Calculated properties

r²SCAN run on Zr3NO (space group R-3) finished: E_f = -2.00 eV atom⁻¹
AM05 run on In3Sb2As (space group I4/mmm), under uniaxial strain of -0.8% in the [110] direction finished: electronic density of states near the Fermi level (within about 0.2 eV) = 0.572 states/eV per atom